Calculated properties

## triclinic MgBi2F12 [No. 2], nanosheet, layer count 1
r2SCAN+D3(BJ) results
cleavage energy E_cl: 0.28 J m⁻²

## hexagonal ZrSe2 [No. 186], nanosheet, 4-layer slab
LDA results
cleavage energy E_cl: 0.20 J m⁻²